Within rev-vdW-DF2, CHCCH(ads) → CHC(ads) + CH(ads) on mixed-terminated (Hf/N) HfN(100) (remark: this method missed its lab check; the saddle is mainly another motion than the bond's breaking) is found to have an activation energy from the adsorbed reactant of 2.36 eV.